{"compound": "monoclinic HfO2(-111) hydroxylated to 2.3 bridged and 2.3 terminal OH groups/nm²", "system": "C atom (bonded to O and Cr, and to O of the surface) of intact adsorbed Cr(CO)6, adsorbate coverage of 0.76 per nm²", "method": "r2SCAN on r2SCAN+rVV10 geometries", "remark": "a bond of the surface opens", "ground-state QTAIM charge of C [e]": 1.27}